DFT results

Formula	Space group	Case	Method	Result
Ag$_2$F$_5$Sc	Immm, orthorhombic	-	r2SCAN meta-GGA	formation energy -2.7 eV/atom
K2CdSiS3Te	Cm	on the lattice of Ag2CdSiS3Te	r2SCAN meta-GGA	lowest optical phonon at the zone centre (negative if imaginary) -40.30 cm⁻¹